DFT results

[DFT-PBEsol] HfPt2S6 (hafnium platinum sulfide) (C2/m, No. 12) (remark: doubtful: it includes the strain energy of another functional's geometry): formation energy = -0.76 eV/atom
[hybrid DFT (HSE06)] Y5NbZn6 (Immm): density of states N(E) averaged over approximately E_F ± 0.4 eV = 0.591 states/eV per atom